DFT results

Task: estimate the GGA-PBEsol result for ZnMnPd$_{6}$ in P4/mmm.
Answer: magnetic moment 0.50 μB per atom